Calculated properties

[HSE06-D3(BJ)//r2SCAN+rVV10] H-covered InP(001), 2×2 reconstructed, neutral B atom on In's site, every dimer bearing a single H, lateral cell area of 1.39 nm² (remark: r2SCAN+rVV10 missed its lab check): segregation energy from the tenth atomic layer to the second atomic layer (negative if favourable) = -0.17 eV, segregation energy from the tenth atomic layer to the fourth atomic layer (negative if favourable) = -0.66 eV, segregation energy from the tenth atomic layer to the sixth atomic layer (negative if favourable) = -0.03 eV, segregation energy from the tenth atomic layer to the eighth atomic layer (negative if favourable) = -0.2 eV